transition-state theory on r²SCAN+rVV10 predicts that the ligand transfer F* + SiHCl(CH3)2 → H* + SiFCl(CH3)2, which hands H to a top Si atom (originally bonded to 3 O and 1 F) on (101) surface of α-cristobalite SiO2 with 4.9 F/nm² (1.63 nm² surface cell) (remark: this method missed its lab check on barriers) has a lg(r/s⁻¹) per free surface site at 150 °C, starting from the gas at a pressure of 1 Torr of -16.9, a lg(r/s⁻¹) per free surface site at 250 °C, starting from the gas at a pressure of 1 Torr of -13.6, a lg(r/s⁻¹) per free surface site at 350 °C, starting from the gas at a pressure of 1 Torr of -11.3, a log10(k/s⁻¹) from the adsorbed state at 150 °C of -9.4, a log10(k/s⁻¹) from the adsorbed state at 250 °C of -5.5 and a log10(k/s⁻¹) from the adsorbed state at 350 °C of -2.8. transition-state theory on HSE06-D3(BJ)//r²SCAN+rVV10 with a CCSD(T) cluster correction predicts that the reaction N-SiH2(NHtBu)* + H → N-SiH(NHtBu)* + H2 (hydrogen abstraction by a radical; following N-H* + SiH2(NHtBu)2 → N-SiH2(NHtBu)* + tBuNH2; the grafted Si is bonded to one NH of the surface) on (0001) face of β-Si3N4 bearing 6.0 NH2 and 6.0 NH per 100 Å² (1.50 nm² supercell) (remark: not checked against measurements) has a lg(r/s⁻¹) per vacant site for reaction from the gas phase at 100 °C and 1 Torr of 5.1, a lg(r/s⁻¹) per vacant site for reaction from the gas phase at 200 °C and 1 Torr of 5.2, a lg(r/s⁻¹) per vacant site for reaction from the gas phase at 300 °C and 1 Torr of 5.3 and a lg(r/s⁻¹) per vacant site for reaction from the gas phase at 400 °C and 1 Torr of 5.3. transition-state theory on HSE06-D3(BJ)//r²SCAN+rVV10 predicts that the etch step (*Si)GeH2(OH) + H(g) → *Si• + GeH3(OH)(g) (H• breaking the last Ge-Si back bond, from the Ge side) on slab of Si(111) whose top-layer atoms are each capped with one H (1.15 nm² surface cell) (remark: this method missed its lab check on barriers; a lower path may exist; for an etchant aimed at that atom, though a free one may go elsewhere; semilocal DFT tends to lower or remove radicals' barriers) has a log10 of the rate of passage through the TS in s⁻¹ per free site from the gas-phase reactant at 1 Torr and 25 °C of 2.6, a log10 of the rate of passage through the TS in s⁻¹ per free site from the gas-phase reactant at 1 Torr and 250 °C of 3.8 and a log10 of the rate of passage through the TS in s⁻¹ per free site from the gas-phase reactant at 1 Torr and 600 °C of 4.4. transition-state theory on HSE06-D3(BJ)//r²SCAN+rVV10 predicts that the etch step (*Ge)(*GeF)2GeF + MeOH(g) → (*Ge)(*GeF)2Ge(OCH3) + HF(g) (MeOH replacing F) on Ge(110) whose top-layer Ge atoms each carry one F (1.36 nm² surface cell) (remark: r2SCAN+rVV10 missed its lab check on barriers) has a lg(r/s⁻¹) per free surface site at 25 °C, starting from the gas at a pressure of 1 Torr of -0.2, a lg(r/s⁻¹) per free surface site at 250 °C, starting from the gas at a pressure of 1 Torr of 0.2, a lg(r/s⁻¹) per free surface site at 600 °C, starting from the gas at a pressure of 1 Torr of 0.6, a log10(k/s⁻¹) from the adsorbed state at 25 °C of 1.6, a log10(k/s⁻¹) from the adsorbed state at 250 °C of 6.1 and a log10(k/s⁻¹) from the adsorbed state at 600 °C of 8.5. transition-state theory on ωB97M-V//r²SCAN+rVV10 predicts that the etch step (*GeH)(*Si)2Si(OH) + HBr(g) → (*GeH)(*Si)SiBr(OH) + *SiH (HBr breaking the Si-Si back bond) on mixed OH/H termination of Si0.5Ge0.5(100), with OH on the dimer Si and H on the dimer Ge, on alternate sides of the row (one Si whose initial neighbour distances are O 1.66, Si 2.35, Si 2.37, Ge 2.47 Å, in a 1.22 nm² cell) (remark: r2SCAN+rVV10 missed its lab check on barriers; a lower path may exist; one random arrangement of the alloy; other bonds change too) has a lg(r/s⁻¹) per free surface site at 25 °C, starting from the gas at a pressure of 1 Torr of -14.9, a lg(r/s⁻¹) per free surface site at 250 °C, starting from the gas at a pressure of 1 Torr of -7.3, a lg(r/s⁻¹) per free surface site at 600 °C, starting from the gas at a pressure of 1 Torr of -3.2, a log10(k/s⁻¹) from the adsorbed state at 25 °C of -10.6, a log10(k/s⁻¹) from the adsorbed state at 250 °C of -0.6 and a log10(k/s⁻¹) from the adsorbed state at 600 °C of 4.7. transition-state theory on rev-vdW-DF2//r²SCAN+rVV10 gives the reaction O-GaCl2* + H2O → O-GaCl(OH)* + HCl (co-reactant's ligand exchange; following O-H* + GaCl3 → O-GaCl2* + HCl; the grafted Ga is bonded to one O and two OH of the surface) on β-Ga2O3(010), hydroxylated, terminal OH 5.8 nm⁻², bridging OH 5.8 nm⁻² (1.37 nm² surface cell) (remark: r2SCAN+rVV10 missed its lab check on barriers; the barrier may be largely the molecule's release from another site; the saddle may be that of another motion) a log rate (base 10, s⁻¹ per free site) with the gas at 1 Torr as the initial state, at 100 °C of -4.5, a log rate (base 10, s⁻¹ per free site) with the gas at 1 Torr as the initial state, at 200 °C of -3.3, a log rate (base 10, s⁻¹ per free site) with the gas at 1 Torr as the initial state, at 300 °C of -2.5, a log rate (base 10, s⁻¹ per free site) with the gas at 1 Torr as the initial state, at 400 °C of -1.9, a log10(k/s⁻¹) from the adsorbed state at 100 °C of -2.5 and a log10(k/s⁻¹) from the adsorbed state at 200 °C of 0.6. transition-state theory on HSE06-D3(BJ)//r²SCAN+rVV10 predicts that the reaction NH3(g) + C2H5* → NH2* + C2H6(g) (exchange with a surface group; the molecule's H atom bonds to the surface group's C atom, and the rest of the molecule stays on the surface) at a surface Ga atom on otherwise bare GaN(10-10) (next to an H-covered N atom, in-plane cell area 1.32 nm²) (remark: not checked against measurements) has a log rate (base 10, s⁻¹ per free site) with the gas at 1 Torr as the initial state, at 700 °C of 2.1, a log rate (base 10, s⁻¹ per free site) with the gas at 1 Torr as the initial state, at 900 °C of 2.2, a log rate (base 10, s⁻¹ per free site) with the gas at 1 Torr as the initial state, at 1100 °C of 2.3, a log10(k/s⁻¹) from the adsorbed state at 700 °C of 5.1, a log10(k/s⁻¹) from the adsorbed state at 900 °C of 6.5 and a log10(k/s⁻¹) from the adsorbed state at 1100 °C of 7.5.